Sr2TeSe in R-3m, neutral point defect V_{Se}, Se-rich conditions by r²SCAN+rVV10 → formation energy 5.2 eV
BeAl2SiN4 in Pmn2_1, neutral point defect V_{N}, N-rich conditions by r2SCAN meta-GGA → formation energy 6.0 eV
Na3Ga3SiSe8 in P4/nbm by HSE06 hybrid DFT → calculated band gap 2.6 eV
LaHo3(OH)12 in P-6 by r2SCAN meta-GGA → theoretical density 5.60 g/cc, energy relative to competing phases 8 meV atom⁻¹
La4Ti26N39 in C2/m by r2SCAN meta-GGA → enthalpy of formation -1.7 eV atom⁻¹
Sc3SiSb in P4/nmm by r2SCAN meta-GGA → theoretical density 4.23 g/cc, energy relative to competing phases 108 meV atom⁻¹, cohesive energy Ec 4.66 eV atom⁻¹, density of states at the Fermi level 0.39 per eV per atom
Pb4HfTi3O12 in I4mm by r2SCAN meta-GGA → magnetic moment 0.0 Bohr magnetons per atom
Sc6GaN6 in P4/nmm by r2SCAN meta-GGA → magnetic moment 0.0 Bohr magnetons per atom
Ge(SO3)(SeO3) in P2_13 by r²SCAN+rVV10 → modulus of elasticity in shear 50 GPa, Young modulus 123 GPa
ZnSc5Nb6O24 in P1 by r2SCAN meta-GGA → theoretical density 4.87 g/cc, energy relative to competing phases 40 meV atom⁻¹, cohesive energy Ec 6.70 eV atom⁻¹
Ti6NiPd in Pm-3, neutral Ni vacancy by r2SCAN meta-GGA → change in net spin moment caused by a single vacancy 0.00 Bohr magnetons
AgCuAl2Te4 in I-4 by r²SCAN+rVV10 → enthalpy of formation -0.4 eV atom⁻¹